Compound  Case  Functional  Remark  Result
Cu replacing Si near the interface of SiO2 on Si(001)  distance from interface 1 into the Si: 3.6 Å  r2SCAN  one site in one model; one charge is only metastable  Et − Ev (+1/0), Si -0.16 eV; Et − Ev (-1/-2), Si 0.97 eV
interstitial H near the interface of HfSiO4 on Si(001)  0.1 Å into the Si from interface 2, the lower (001) face of Si against HfSiO4, bonded to 1 O at charge +1, bonded to 1 Si at charge -1  TASK  one site in one model; its rebonding leaves an atom further out short of a bond; the same calculation in HSE06 missed its lab check  Et − Ev (+1/-1), Si 0.44 eV